Calculated properties

Crystal; Space group; Case; Theory; Remark; Result
MoMnMgLiO4; I-4m2; -; r2SCAN+U; -; magnetic moment 0.00 μB/atom
WMg3P4; P-1; -; r2SCAN+rVV10; -; formation energy -0.55 eV/atom
FeGeS2; Pbcm; -; r2SCAN+rVV10; -; calculated band gap 0.00 eV
ordered In0.2Al0.8N; I-4; -; DFT-HSE06; -; formation energy -1.15 eV/atom
Mn2CoZnO4; I-42m; -; r2SCAN+U; the magnetic order is undecided; magnetic moment 0.38 μB/atom
CrTi5B9; Cmcm; -; DFT-r2SCAN; -; volume 9.0 Å³/atom
Ta2ZrO6; P21/c; -; DFT-HSE06; -; "Young's modulus in HSE06 278 GPa; shear modulus in HSE06 106 GPa; bulk modulus 249 GPa"
Ti3ScSb4; C2/m; -; r2SCAN+rVV10; -; "density 6.18 g/cm³; energy above competing phases 22 meV/atom; cohesive energy 4.46 eV/atom; states at Fermi level 0.61 per eV per atom"
SrTiInSi2; Cmcm; -; DFT-r2SCAN; the magnetic order is undecided; "largest atomic moment 0.27 μB; magnetisation 0.00 T; size of the spin polarisation at Fermi level 0.00 %; lead of parallel spins over the best other order -2 meV per magnetic atom"
MgB12H9; C2/m; (001)-oriented surface; DFT-r2SCAN; may be polar; surface energy 0.73 J/m2
Ni2Mn2GeTe; I-42d; -; DFT-r2SCAN; -; bulk modulus 113 GPa
cesium strontium bromide (CsSrBr3); Pnma; -; diffusion Monte Carlo on cohesion (with LDA's fixed nodes, against r2SCAN); -; correction by diffusion Monte Carlo to the cohesive energy 0.09 eV per atom
RuGa2O6; C2/m; -; DFT-r2SCAN; the magnetic order is undecided; magnetic moment 0.00 μB/atom
CoFe4Mn3; I4/mmm; -; DFT-r2SCAN; -; formation energy 0.07 eV/atom
TcFe2O5; C2/c; -; r2SCAN+U; -; volume 10.7 Å³/atom
PdNi3Cr3; Cm; -; DFT-r2SCAN; -; "density 8.39 g/cm³; energy above competing phases 108 meV/atom; cohesive energy 4.01 eV/atom; states at Fermi level 0.93 per eV per atom"